{"compound": "Fe3 Li2 O8 Te1", "space_group": "P6_3mc", "system": "at p = 3 GPa", "method": "GGA-PBEsol", "magnetic moment [μB per atom]": 0.81}
{"compound": "Cr1 Li1 S1 Se1", "space_group": "R3m", "method": "GGA-PBE", "magnetic moment [μB per atom]": 0.75}